[r²SCAN] Y2Co2SnC (Immm): DOS(E_F) = 0.62 per eV per atom
[r²SCAN] BaPd5Al2 (Immm): distance between the nearest palladium and aluminum atoms = 2.40 Å, distance between the nearest barium and palladium atoms = 3.34 Å
[r²SCAN] CaPd6Sb4 (P-6m2): plasma energy ħω_p = 3.97 eV, root-mean-square Fermi velocity = 5.60 ×10⁵ m/s, resistivity–mean free path product (ρλ) = 18.2 ×10⁻¹⁶ Ω m², smallest intraband plasma frequency = 3.69 eV, largest intraband plasma frequency = 4.47 eV, resistivity–mean free path product along the best axis = 14.5 ×10⁻¹⁶ Ω m²
[r²SCAN] hexagonal Gd2O3: Néel temperature T_N = 3.6 K, magnetic ordering temperature in the mean-field approximation = 9.2 K, Curie–Weiss temperature = -29 K, magnon band width = 1.4 meV, spin-wave velocity along the fastest direction = 0.58 km s⁻¹, minimum spin-wave velocity = 0.08 km s⁻¹; vs measured: Gd2O3 (Ia-3): Curie-Weiss temperature = -17 K; Gd2O3 (cubic anti-bixbyite, Ia-3): Néel temperature = 1.6 K
[r²SCAN] MgPt7Bi2P2 (I4/mmm): plasma energy ħω_p = 4.16 eV, root-mean-square Fermi velocity = 5.30 ×10⁵ m/s, resistivity–mean free path product (ρλ) = 17.1 ×10⁻¹⁶ Ω m², smallest intraband plasma frequency = 3.22 eV, largest intraband plasma frequency = 4.56 eV, resistivity–mean free path product along the best axis = 14.4 ×10⁻¹⁶ Ω m²
[r²SCAN] CrPd15In4 (P4/mmm): distance between the nearest chromium and palladium atoms = 2.74 Å, NN Pd–Pd separation = 2.74 Å, distance between the nearest palladium and indium atoms = 2.81 Å
[r2SCAN+U] CuCr2O6 (P-1): band gap pressure coefficient = 22.5 meV/GPa, calculated dE_g/d ln V = -1.00 eV, calculated rate of change of the minimum vertical gap with the natural logarithm of volume = 0.04 eV, volume dependence of the magnetic moment, ∂ln m/∂ln V = 0.13, K = 44.2 GPa
[r²SCAN] FeIr (Pnma): calculated band gap with SOC = 0.00 eV